First-principles data

Calculations on B5P3As2 [Imm2] with GFN1-xTB (tight binding) yield a V/N of 12.4 Å³/atom.